{"formula": "Pb4S2Se5Sn4Te", "sg": "No. 6", "xc": "PET-MAD-S 1.6 (machine-learned potential)", "formation energy per atom [eV per atom]": -0.53}
{"formula": "Hf4Sc3Zr4", "sg": "No. 71", "xc": "PET-OMat-S (machine-learned potential)", "K_0 [GPa]": 73}